Calculations on a Zn atom (bonded to 4 O at 1.97 to 1.98 Å) in amorphous Ga-Zn-O with Ga:Zn = 1:1 (quenched sample no. 5, free of defects) with r2SCAN with semicore states (remark: such values missed their lab check; a learned potential made the glass) yield a quadrupole coupling C_Q of ⁶⁷Zn of 6.8 MHz. With rev-vdW-DF2//r2SCAN+rVV10, we obtain for the etch step (*GeH)(*Si)2SiH + HF(g) → (*Si)2SiHF + *GeH2 (HF breaking the Si-Ge dimer bond) on (100) surface of Si0.5Ge0.5 in the 2×1 reconstruction with one H at each end of every dimer (reacting Si initially bonded to H (1.49 Å), Si (2.35 Å), Si (2.36 Å) and Ge (2.46 Å), breaking the 2.46 Å bond, cell area 1.22 nm²) (remark: not checked against measurements; one random arrangement of the alloy) an adsorption energy before reaction (negative if bound) of -0.21 eV. With HSE06, we obtain for a defect pair of Li in an interstitial position and Ga-site Zn in wurtzite GaN (ground-state structure at each charge state q) (remark: not checked against measurements) a relaxation volume (charge 0) of 5.7 Å³, a slope of the formation energy with tensile biaxial strain in the (001) plane (charge 0) of -116 meV/%, a slope of the formation energy with tensile strain under uniaxial stress along [100] (charge 0, minimum over orientations) of -42 meV/% and a slope of the formation energy with tensile strain under uniaxial stress along [100] (charge 0, maximum over orientations) of -34 meV/%. When InP (F-43m) is measured, the defect level above the valence band is 0.73 eV (for Rh, single acceptor, substitutional on cation site, hole trap, approximate, deep level transient spectroscopy). With HISS, we obtain for Rh on In's site in zinc-blende InP in F-43m (net spin 2 μB at charge 0 and 3 μB at charge -1) (remark: the spin is unsure; this method missed its lab check) a transition level above valence band (0/-1) of 0.75 eV and a transition level below conduction band (0/-1) of 0.98 eV. Calculations on Al-site Co in rhombohedral AlLaO3 in R-3c (net magnetization 1 μB (q = +1), 0 μB (q = 0)) with DD-r2SCAN (remark: a lower electronic state was found; such values missed their lab check) yield a relaxation energy (charge +1, from the geometry of charge 0) of 0.81 eV, a Huang Rhys factor (charge +1, from the geometry of charge 0) of 14, an effective phonon energy (charge +1, along the +1/0 configuration coordinate) of 47 meV, a relaxation energy (charge 0, from the geometry of charge +1) of 0.84 eV, a Huang Rhys factor (charge 0, from the geometry of charge +1) of 15 and an effective phonon energy (charge 0, along the +1/0 configuration coordinate) of 48 meV. With PBEsol ΔSCF on HSE06 geometries, we obtain for an added O atom (bonded to 2 Si at 1.61 to 1.62 Å with an angle of 121°; 2.9 Å into the amorphous Si3N4 from the interface) at interstitial O (charge 0; 2.9 Å into the amorphous Si3N4 from the interface) in a stack of SiO2/Si3N4 interface (remark: atoms' shifts narrowly missed their lab check; one small model of the interface; atoms move off their sites; includes this model's interface dipole) a core-level O 1s binding-energy shift (relative to the mean line inside the amorphous SiO2 without the defect) of -0.64 eV, an initial-state part of the O 1s shift (relative to the mean line inside the amorphous SiO2 without the defect) of -0.04 eV and a final-state (screening) part of the O 1s shift (relative to the mean line inside the amorphous SiO2 without the defect) of -0.60 eV. Calculations on an In atom (bonded to 6 O; 3.60 Å from the defect) at interstitial H (charge +1; as a hydroxyl; nearest metals In at 2.6 Å, In at 2.6 Å, In at 2.6 Å, In at 2.8 Å and In at 3.2 Å) in amorphous In-Ga-O with In:Ga = 3:1 with r2SCAN (remark: such values missed their lab check, which had only other elements; a learned potential made the glass; includes a lasting rearrangement of the glass) yield a quadrupole coupling C_Q of ¹¹⁵In of 240 MHz and a field-gradient asymmetry η of 0.86. Calculations on an O atom (bonded to 2 Al at 1.69 to 1.71 Å with an angle of 121°; 3.2 Å from the defect's centre; 2.4 Å into the amorphous Al2O3 from the interface) at a Si dangling bond (backed by two Si and one O) (charge 0; spin moment 1 μB; 0.6 Å into the Si from the interface) in a stack of Si(001)–Al2O3 interface with HSE06 ΔSCF (remark: atoms' shifts narrowly missed their lab check; one small model of the interface; the mean of any spin-split line) yield a core-level O 1s binding-energy shift (relative to the same atom without the defect) of -0.09 eV. With r2SCAN+rVV10, we obtain for the reaction Sn(acnac)2* + 2 F* → Sn vacancy + SnF2(acnac)2(g) (acnac = 4-iminopent-2-en-2-olate) at a top Sn atom (originally bonded to 6 F) on SnF4(001) slab (surface unit cell of 1.65 nm²) (remark: not checked against measurements) a desorption energy of the etch product of 4.43 eV. Calculations on monoclinic P21/c HfO2 co-doped with Ba (3.12%) and W (3.12%) on the cation sublattice (σ = 0, single SQS configuration, Hf30BaWO64) with LDA (remark: not checked against measurements) yield a shortest edge of the pseudocubic cell of 5.068 Å, a middle edge of the pseudocubic cell of 5.163 Å and a longest edge of the pseudocubic cell of 5.204 Å. Calculations on In_i point defect near the interface of a-HfO2 on a-In3GaZn2O8 (6.2 Å into the amorphous In3GaZn2O8 from interface 2, bonded to 6 O at charge +3) with r2SCAN (remark: one site in one model; shallow levels aren't counted; includes a wider rearrangement of the stack; the defect moves or rebonds away from this site) yield a stable charge across the gap of amorphous In3GaZn2O8 of 3 e. With G0W0@ωB97X-D3(BJ)//ωB97X-D3(BJ), we obtain for gaseous MoO2I2 (name: diiododioxomolybdenum) (remark: not checked against measurements) a binding energy of occupied level 13 (counted from the highest, with levels of like energy grouped) of 21.6 eV and a binding energy of occupied level 14 (counted from the highest, with levels of like energy grouped) of 28.8 eV.